Computed values

Task: estimate the DFT-HSE06 result for monoclinic Ba2 Se4 Ti1 (P21/m, #11).
Answer: calculated band gap 2.70 eV

Task: estimate the DFT-HSE06 result for Rb6ThF12 (R-3).
Answer: calculated band gap 0.00 eV